| Formula | Case | Theory | Minimum Hirshfeld-partitioned net spin population of an N(CH₃)₂ ligand | Highest Hirshfeld spin population of any NMe2 group |
|---|---|---|---|---|
| gaseous Hf(SiCl3)(NMe2)3⁻ | doublet, anion of: tris(dimethylamido)(trichlorosilyl)hafnium | ωB97X-D3(BJ) | 0.02 | 0.07 |